Computed values

According to PET-OMAD-S (machine-learned potential), Hf2ZrC3 (hafnium zirconium carbide) in P-3m1, #164 has a volume of 12.4 Å³/atom.
At the PBEsol level, a two-dimensional structure of Zr2Sn2S4Te3Se shows a density of states within about 0.4 eV of the Fermi level of 0.293 states/eV per atom and an energy of mixing from ZrSnS2Se2 and ZrSnS2Te2 as such sheets of 0.537 meV/atom.
At the r2SCAN level, a (10-10) slab of MgZnSe2 (magnesium zinc selenide) in R-3m, #166 (thickness t = 5.5 Å) shows a calculated band gap of 1.31 eV.
At the PBEsol level, the PdPtSbBi(11-20) surface in P3m1, #156 (thickness t = 6.3 Å) shows a work function of 4.58 eV.
According to PBEsol, NaAgP4Bi2Se12 in P1, #1 (remark: doubtful) has a hole mass (harmonic mean over directions) of 2.923 m_e.
According to MACE-MPA-0 (machine-learned potential), MgZn3O4 (magnesium zinc oxide) in Pm-3m, #221 has an energy of mixing from MgO and ZnO in the Fm-3m structure of -5.982 meV/atom.
At the EAM (force field) level, the fcc Au(001) surface (thickness t = 12.5 Å) shows a surface energy of 0.92 J/m2. In experiments on Au (Fm-3m), the mean surface energy is 1.37 J/m² (measurement temperature uncertain).
According to PBEsol, CdMnS2 in R3m (remark: not the ground state) has a calculated band gap of 0.24 eV. When Mn0.5Cd0.5S (alloy) is measured, the optical gap is 2.24 eV (powder, direct-gap plot, (αhν)^2, diffuse reflectance Tauc plot).
According to MACE-MPA-0 (machine-learned potential), a neutral native O interstitial (O_i) in NaLiO (sodium lithium oxide) in P6_3/mmc, #194 (vs. pure elements, 24 atoms/cell) has a formation energy of -0.48 eV.
According to PET-OMAD-S (machine-learned potential), a two-dimensional structure of TaPtS4 (tantalum platinum sulfide) has a highest zone-centre vibration of the computed cell of 342.1 cm⁻¹.
At the PET-OMat-S+D3(BJ) (machine-learned potential) level, Ga3Al5Sb8 (gallium aluminum antimonide) in Cm, #8 shows a shear modulus (Hill average) of 28.72 GPa, a Young's modulus (Hill average) of 72.61 GPa, a Poisson's ratio (Hill average) of 0.264, a Vickers hardness (empirical estimate) of 4.337 GPa, a longitudinal speed of sound in a polycrystal of 4.360 km/s and a transverse speed of sound in a polycrystal of 2.469 km/s.
According to RPBE+D4, a neutral O vacancy defect (Vac_O) (next to 4 Zn) in MgZnO2 (magnesium zinc oxide) in P3m1, #156 (vs. pure elements, 32 atoms/cell) has a formation energy of 3.85 eV.